Calculations on AgF5Fe2O (space group Imm2) with r²SCAN+U yield a density of 4.72 g/cm³ and an energy above competing phases of 29 meV/atom. Calculations on CsFeMgS3 (space group C2/m) with r²SCAN+rVV10 yield a density of 3.16 g/cm³ and a cohesive energy of 3.92 eV/atom. With DFT (r2SCAN), we obtain for KEuCo2O6 (space group P4/mmm) a density of 6.31 g/cm³, a cohesive energy of 4.63 eV/atom and a states at Fermi level of 0.48 per eV per atom. With r²SCAN+U, we obtain for AgF8Mo (space group P21) a density of 3.56 g/cm³ and an energy above competing phases of 36 meV/atom. Calculations on YGaAl (space group P-6m2) with DFT (r2SCAN) yield a density of 4.80 g/cm³, a cohesive energy of 4.17 eV/atom and a states at Fermi level of 0.402 per eV per atom. With r²SCAN+rVV10, we obtain for RbGd3O4F2 (space group P-3m1) a density of 6.94 g/cm³, an energy above competing phases of 87 meV/atom and a cohesive energy of 6.32 eV/atom. Calculations on Ge2TeSe (space group Pmc21) with r²SCAN+D4 yield a density of 5.53 g/cm³ and an energy above competing phases of 49 meV/atom. Calculations on CoKS2 (space group P21/c) with DFT (r2SCAN) yield a density of 2.77 g/cm³, an energy above competing phases of 47 meV/atom, a cohesive energy of 3.67 eV/atom and a states at Fermi level of 0.20 per eV per atom. With DFT (r2SCAN), we obtain for BBeNi (space group Pnma) (ISPIN = 1) a density of 5.67 g/cm³, a cohesive energy of 4.92 eV/atom and a states at Fermi level of 0.334 per eV per atom. With DFT (PBE), we obtain for B3Ir5Sc2 (space group P4/mbm) a density of 13.56 g/cm³, a cohesive energy of 7.12 eV/atom and a states at Fermi level of 0.10 per eV per atom. Calculations on Ba2Sb2Se5 (space group P-3m1) with r²SCAN+rVV10 yield a density of 5.47 g/cm³, an energy above competing phases of 153 meV/atom and a cohesive energy of 3.73 eV/atom. Calculations on CdMn2OSe2 (space group I-4m2) with r²SCAN+rVV10 yield a density of 5.44 g/cm³, an energy above competing phases of 70 meV/atom and a cohesive energy of 3.88 eV/atom. Calculations on KNbS2 (space group R-3m) with r²SCAN+rVV10 yield a density of 4.10 g/cm³, an energy above competing phases of -23 meV/atom and a cohesive energy of 4.89 eV/atom. With r²SCAN+rVV10, we obtain for AuRbSb2Zn (space group P42/mmc) a density of 6.98 g/cm³, a cohesive energy of 2.64 eV/atom and a states at Fermi level of 0.28 per eV per atom. Calculations on DyMg8 (space group P-3m1) with DFT (PBE) yield a density of 2.74 g/cm³, an energy above competing phases of 22 meV/atom and a states at Fermi level of 0.60 per eV per atom. With r²SCAN+U, we obtain for F7MnU (space group Imma) a density of 4.06 g/cm³ and an energy above competing phases of 9 meV/atom. Calculations on B2C2Lu (space group P4/mbm) with DFT (r2SCAN) yield a density of 7.57 g/cm³, a cohesive energy of 6.87 eV/atom and a states at Fermi level of 0.15 per eV per atom. With DFT (r2SCAN), we obtain for Ba3Br3P (space group P2/m) a density of 3.95 g/cm³, an energy above competing phases of 32 meV/atom and a cohesive energy of 4.04 eV/atom. With r²SCAN+U, we obtain for AsO6PdV (space group P312) a density of 5.74 g/cm³ and an energy above competing phases of 90 meV/atom. Calculations on CsGaS2 (space group I222) with r²SCAN+rVV10 yield a density of 2.86 g/cm³ and a cohesive energy of 3.63 eV/atom. With DFT (PBE), we obtain for AgCl2Cs (space group Fddd) a density of 3.74 g/cm³, an energy above competing phases of 11 meV/atom and a cohesive energy of 2.78 eV/atom. Calculations on CsCrBrCl2 (space group Cc) with r²SCAN+rVV10 yield a density of 3.99 g/cm³, an energy above competing phases of 7 meV/atom and a cohesive energy of 3.47 eV/atom. With DFT (r2SCAN), we obtain for CeZn5 (space group P6/mmm) a density of 7.41 g/cm³, an energy above competing phases of -7 meV/atom, a cohesive energy of 2.21 eV/atom and a states at Fermi level of 0.40 per eV per atom. With DFT (PBE), we obtain for Ti6SnSb (space group Pm-3) a density of 6.12 g/cm³, a cohesive energy of 5.03 eV/atom and a states at Fermi level of 1.80 per eV per atom.